Computed values

DFT-LDA predicts that BaMo3Se3 (space group P63/m) (remark: doubtful: it includes the strain energy of another functional's geometry) has an enthalpy of formation of -0.86 eV/atom.
PET-OMat-S (machine-learned potential) predicts that Cd3HgZn2Te6 (space group P3m1, #156) has a compression modulus of 36 GPa.
r2SCAN meta-GGA gives Se substituting for Br (Se(Br)) (2-fold site) in potassium tribromide (space group R-3m, #166) (1 in 24) a lattice parameter a of 5.275 Å, a c-axis length of 23.41 Å, a mean dopant-site bond length (CN = 2) of 2.557 Å and a relative change in volume per atom of -0.181 %.
r2SCAN meta-GGA gives Ca3Zn2Ge4 (space group C2/m, #12) an atomic volume of 21.1 Å^3/atom.
r2SCAN meta-GGA predicts that Ca2IrRhGa (space group C2, #5) has a compression modulus of 93 GPa.
r2SCAN meta-GGA gives the (100) face of Z-phase TaCrN (6.0 Å film) a mean density of states in a window of roughly ±0.2 eV centred on EF of 0.710 states/eV per atom.
r2SCAN meta-GGA gives Ca4BiTe2I (space group I4/mmm, #139) an enthalpy of formation of -1.67 eV/atom.
SG4 gives the (100) surface of Sc2SnO2 (space group I4/mmm) (5.3 Å film) a surface formation energy of 1.01 J/m2.
r2SCAN meta-GGA predicts that a neutral vacancy on the Ba sublattice (V(Ba)) in BaSr2Ca3 (space group P4/mmm, #123) (24-atom cell) has a mean radial displacement of the defect's first coordination shell (positive outward) of -0.178 Å and a greatest distance moved by any host atom of 0.379 Å.
DFT-LDA gives a sheet of CrGaSe3 (space group P21/m) (2 layers) a magnetization M of 0.60 μ_B/atom.
r²SCAN+rVV10 gives a free-standing 2D crystal of TiMoSeTe3 (space group C2/m, #12) (2 layers) an average nearest-neighbor distance ⟨dNN⟩ of 2.629 Å, a vertical distance between the top and bottom atoms of 10.71 Å and an average interlayer distance d of 7.082 Å.
BEEF-vdW predicts that the (110) face of α-PbO2-type stannic oxide (3.7 Å film) has an electron affinity of 6.06 eV. As measured, SnO2 (P42/mnm) has an electron affinity of 4.9 eV.
DFT (PBEsol) predicts that the (001) face of KNaZnO2 (space group C2/c, #15) (6.7 Å film) has an electron affinity of 2.12 eV.
DFT-LDA predicts that a thin (010)-oriented layer of MgSiPAs (about 8 Å thick ({110} on the underlying tetragonal axes)) has an E_vac − E_VBM of 5.38 eV.
vdW-DF-cx predicts that Mn10FeOs (space group P1, #1) has a mean density of states in a window of roughly ±0.4 eV centred on EF of 1.289 states/eV per atom.
DFT (PBEsol) predicts that the (110) face of tetratantalum hafnium pentacarbide (space group I4/mmm, #139) (8.9 Å film) has a surface formation energy of 1.75 J/m2.